Simulation summary

PET-MAD (a learned potential) predicts that H migration along O–Al–O (Al substituting for Si⁴⁺) in amorphous SiO2 under -4.0% strain (model A, site 12, Si–O–Si angles 123° and 154°) has a ΔE of the hop of 0.388 eV and a migration energy barrier of 0.774 eV.
PET-MAD (a learned potential) gives C hopping along CH2(for O)-Si⁴⁺-CH2(for O) at a Si(110)/SiO2 interface, model D (around 29: Si-O-Si 158° and 144°) at +2.0% strain a ΔE of the hop of -0.110 eV and a migration energy barrier of 3.12 eV.
PET-MAD (a learned potential) gives C diffusion via the O–Si⁴⁺–O path at the SiO2/Si(001) interface (model A, around site 28, ∠Si–O–Si = 148° and 148°) a ΔE of the hop of -0.419 eV and a migration energy barrier of 2.39 eV.
HSE06 (CP2K, on relaxed structures) predicts that the O-Y-O migration pathway of Ga at the Si(110)–SiO2 boundary with Y in place of Si⁴⁺ and +4.0% applied strain (structural model C, 123° and 140° Si-O-Si angles around site 2) has a ΔE of the hop of 0.290 eV and a migration energy barrier of 0.29 eV.
PET-MAD (a learned potential) predicts that the elementary diffusion step of sulfur along an O-Si⁴⁺-O linkage in amorphous SiO2 (structure C, around site 38, Si-O-Si bridging angles 127° and 138°) has a ΔE of the hop of 0.450 eV and a migration energy barrier of 0.632 eV.
PET-MAD (a learned potential) gives a rough Si(001)/SiO2 interface at a strain of +4.4% with one B atom hopping along Si(3+)-O-Ga (substitutional Ga at the Si(4+) position, across #28, 163° Si-O-Si angle) a ΔE of the hop of 0.0103 eV and a migration energy barrier of 1.18 eV.
HSE gives B migration along Si²⁺-N-Ge (N substituting for O and Ge for Si⁴⁺) at the Si(001)/SiO2 interface under +7.5% strain (model B, across site 32, Si-O-Si angle 168°) a ΔE of the hop of -0.356 eV and a migration energy barrier of 2.32 eV.
PET-MAD (a learned potential) predicts that N hopping along O-Si⁴⁺-O in amorphous SiO2, model A (around 79: Si-O-Si 137° and 138°) at -3.0% strain has a ΔE of the hop of 0.230 eV and a migration energy barrier of 2.22 eV.
PET-MAD (a learned potential) gives B migration along Si²⁺-N-Si⁴⁺ (N substituting for O) at the Si(001)/SiO2 interface under +7.0% strain (model B, across site 32, Si-O-Si angle 168°) a ΔE of the hop of 0.306 eV and a migration energy barrier of 2.85 eV.
PET-MAD (a learned potential) gives Si hopping along O-Si⁴⁺-O in amorphous SiO2, model B (around 107: Si-O-Si 143° and 138°) at +8.0% strain a ΔE of the hop of -2.77 eV and a migration energy barrier of 0.0760 eV.
PET-MAD (a learned potential) gives O hopping along Si³⁺-CH2(for O)-Si⁴⁺ at a Si(001)/SiO2 interface, model A (across 12: Si-O-Si 140°) a ΔE of the hop of 0.00354 eV and a migration energy barrier of 3.00 eV.
r2SCAN (VASP, on a learned potential's structure) predicts that O diffusion along the Si³⁺-Si³⁺-O path at the Si(001)/SiO2 interface (model B, entry 2, Si-Si distance 2.26 Å, Si-O-Si angle 125°) has a ΔE of the hop of 6.32 eV and a migration energy barrier of 6.89 eV.
PET-MAD (a learned potential) gives one Be atom migrating along the O-Ge-O linkage (germanium in place of Si⁴⁺) around site 8 at the interface of SiO2 with (110)-oriented silicon (model B, Si-O-Si angles 129° and 139°) a ΔE of the hop of 0.189 eV and a migration energy barrier of 1.23 eV.
HSE06 (VASP, on relaxed structures, arrangements: 3, test path: True) gives B migration along the Si⁰–Si²⁺–O path at the Si(001)/SiO2 interface (model B, entry 20, Si–Si bond length 2.36 Å, Si–O–Si bond angle 142°) a ΔE of the hop of -0.551 eV and a migration energy barrier of 1.16 eV.
PET-MAD (a learned potential) predicts that O hopping along O-Ge(for Si⁴⁺)-NH(for O) in amorphous SiO2, model E (around 31: Si-O-Si 120° and 120°) has a ΔE of the hop of -1.14 eV and a migration energy barrier of 1.81 eV.
HSE06 (VASP, on relaxed structures) predicts that amorphous SiO2 (structure E, charge -1) with F migrating along O-Si⁴⁺-O around site 31 (Si-O-Si bridge angles 120° and 120°) has a ΔE of the hop of -0.307 eV and a migration energy barrier of 1.85 eV.
r2SCAN (CP2K, on a learned potential's structure) predicts that arsenic migrating along Si⁰-Si²⁺-O (entry 21, with 2.35 Å Si-Si bond and 142° Si-O-Si angle) at the model B interface between (001) silicon and SiO2 at a strain of -1.2% has a ΔE of the hop of 1.14 eV and a migration energy barrier of 2.57 eV.
PET-MAD (a learned potential) predicts that O diffusion in a-SiO2 via the CH2–Ge–SiH2 path with Ge replacing Si⁴⁺ and both end groups replacing O (model B, around 1, ∠Si–O–Si = 117° and 130°, ε = -2.1%) has a ΔE of the hop of -2.02 eV and a migration energy barrier of 1.63 eV.
PET-MAD (a learned potential) predicts that O hopping along Si⁰-Sn(for Si³⁺)-SiH2(for O) at a Si(111)/SiO2 interface, model E (entry 33: Si-Si 2.43 Å, Si-O-Si 131°) has a ΔE of the hop of -0.248 eV and a migration energy barrier of 1.61 eV.
PET-MAD (a learned potential) gives sodium diffusion via Si⁰–Si²⁺–O in Si(001)/SiO2 interface model A (entry 9, d(Si–Si) = 2.36 Å, ∠Si–O–Si = 138°) a ΔE of the hop of -2.50 eV and a migration energy barrier of 0.762 eV.
PET-MAD (a learned potential) predicts that O hopping along Si⁰-Si³⁺-BH(for O) at a Si(111)/SiO2 interface, model E (entry 50: Si-Si 2.34 Å, Si-O-Si 136°) at -1.5% strain with charge +1 has a ΔE of the hop of -1.19 eV and a migration energy barrier of 1.70 eV.
r2SCAN (CP2K, relaxed) predicts that O hopping along NH(for O)-Si⁴⁺-CH2(for O) at a thick Si(001)/SiO2 interface, model D (around 16: Si-O-Si 131° and 139°) has a ΔE of the hop of -2.21 eV and a migration energy barrier of 1.62 eV.
r2SCAN (CP2K, on a learned potential's structure, repeats: 2x1x1) gives the O→Si⁴⁺→N hop of Li around site 20 in a-SiO2 model E (N on the O site, Si-O-Si bond angles of 120° and 127°) a ΔE of the hop of -0.538 eV and a migration energy barrier of 1.49 eV.
HSE predicts that Te hopping along Si²⁺-O-Si³⁺ at a Si(110)/SiO2 interface, model C (across 28: Si-O-Si 144°) at +3.0% strain has a ΔE of the hop of 0.840 eV and a migration energy barrier of 1.25 eV.